[r²SCAN] Ba2O6TaTl [Fm-3m, no. 225], uniaxial strain ε = +0.8% along [001]: lowest ω_opt(Γ) (< 0 if imaginary) = -91.66 cm-1
[rVV10] ordered MoS0.4Se1.2Te0.4 [P3m1, no. 156]: crystallographic density D_x = 6.500 g/cm^3, avg. NN distance r_NN = 2.577 Å, lattice parameter a = 3.373 Å, unit-cell parameter c = 33.01 Å, average distance from the Mo site to its first coordination shell = 2.579 Å